crystal	system	method	remark	Ea from the adsorbed reactant [eV]	transition-state energy relative to the separately adsorbed products [eV]	transition-state energy relative to the gas-phase reactant [eV]	change in transition-state energy from the clean surface, with both energies relative to the gas [eV]
breakdown of CH3OH* into CH3* and OH* on an Mo(321) surface carrying a preadsorbed F layer of 10.8 atoms per nm²	1.11 nm² cell	rev-vdW-DF2	this method missed its lab check on clean surfaces' barriers; a structure isn't fully relaxed	1.14	2.09	0.50	0.75